Cd2Hg2ZnSe5 (Cm), on the lattice of Cd2Hg2ZnS5 / Stillinger-Weber (force field) (remark: without LO-TO splitting) / highest zone-center phonon frequency: 341 cm⁻¹
L12 MnPt3 (Pm-3m), +0.8% biaxial strain in the (110) plane / PBEsol / density of states within about 0.2 eV of the Fermi level: 0.824 states/eV per atom / mean Fermi velocity: 4.019 10⁵ m/s / spin polarisation near the Fermi level: 29.05 % / largest spin moment on one atom: 3.783 μB / energy relative to the unstrained cell: 2.496 meV/atom / mean in-plane stress, positive in tension: 3.354 GPa [lab value: unstrained MnPt3 (Cu3Au type, Pm-3m): ordered moment 3.6 μB (for Mn, 77 K, neutron diffraction and magnetization)]
ScCu2GaO4 (P-3m1), +2.25% biaxial strain in the (0001) plane, other dimensions held / HSE06 / computed band gap: 2.2 eV
ScHfAl (P4/nmm), on the lattice of ScHfSn / HSE06 / density of states within about 0.2 eV of the Fermi level: 0.688 states/eV per atom
barium hexafluorozirconate (Cmme) / DD-RSH-CAM / computed band gap: 12.6 eV
Ca2ScO3 (Immm) / MACE-MPA-0 (machine-learned potential) / bulk modulus: 104 GPa
NaLiMgTe2 (P3m1) / r2SCAN+D3(BJ) / formation energy: -1.1 eV per atom
BaMg2AsBi (P3m1) / HSE06 / computed smallest direct gap: 1.116 eV
K2PbSe2O8 (R-3m), -2.4% biaxial strain in the (11-20) plane, other dimensions held / PBEsol+D3 / energy relative to the unstrained cell: 6.056 meV/atom / mean in-plane stress, positive in tension: -2.996 GPa
CaAgSi3 (I4mm) / PBEsol / formation energy: -0.2 eV per atom
Sc3Pd2Mg3Si (P-62m) / HSE06 / computed band gap: 0.0 eV
Cd3Be2S4Se (R3m) / r2SCAN / hole mass (harmonic mean over directions): 0.433 m_e